## Hf3ZrCN2 in R3m
PBEsol results
a: 3.206 Å
lattice parameter c: 31.61 Å
calculated density: 11.81 g/cm^3

## monoclinic PbZrSn2O7 in P21/m, No. 11
MS0 results
computed energy band gap: 2.77 eV